First-principles data

| crystal | symmetry | method | result |
|---|---|---|---|
| Ca4RhIn | C2/c, #15 | r2SCAN | colour CIELAB (L*) 79; colour CIELAB (a*) 1; colour CIELAB (b*) 8; colour CIELAB (C*) 8 |
| Ta3Te2S4 | P3m1, #156 | r2SCAN+rVV10 | states at Fermi level with spin-orbit coupling 0.83 per eV per atom |
| Ca2Zn15In2 | R-3m, #166 | r2SCAN | plasma frequency 4.54 eV; rms Fermi velocity 7.47 ×10⁵ m/s; resistivity times mean free path 19.1 ×10⁻¹⁶ Ω m²; lowest plasma frequency 4.33 eV; highest plasma frequency 4.64 eV; resistivity times mean free path along best axis 18.2 ×10⁻¹⁶ Ω m² |
| Ca3Rh2Cu | P4/mmm, #123 | r2SCAN | energy of formation -0.21 eV/atom |
| Zr2GaN | R-3m | r2SCAN | volume 16.1 Å³/atom |
| Sr2LaAg6 | P6/mmm, #191 | r2SCAN | permittivity at 633 nm (ε1) -9.1; permittivity at 633 nm (ε2) 13 |
| Rb2BaAcF8 | I-4m2, #119 | r2SCAN | mean Bader basin volume (Rb) 25.2 Å³; mean Bader basin volume (Ba) 24.4 Å³; mean Bader basin volume (Ac) 21.6 Å³; mean Bader basin volume (F) 17.0 Å³ |
| C20H24N6NiO4 | P-1 | r2SCAN+rVV10 | energy of formation -0.11 eV/atom |
| Ca2Rh4GaSn3 | P-4m2, #115 | r2SCAN | colour CIELAB (L*) 80; colour CIELAB (a*) 1; colour CIELAB (b*) 5; colour CIELAB (C*) 5 |
| La2FeRu3 | R-3m, #166 | r2SCAN | net moment 0.67 μB/atom |
| Li4InBr5 | P3m1, #156 | r2SCAN+rVV10 | nearest neighbours (Li–Br) 2.49 Å; nearest neighbours (In–Br) 3.04 Å |
| Cs4Ac3BiS8 | R-3m, #166 | r2SCAN+rVV10 | field gradient Vzz (Bi) -4.36 ×10²¹ V/m²; field gradient's asymmetry (Bi) 0.00; quadrupole coupling size (Bi) 44.5 MHz; highest NQR line (Bi) 7.42 MHz; field gradient Vzz (Ac) 18.1 ×10²¹ V/m²; field gradient's asymmetry (Ac) 0.22 |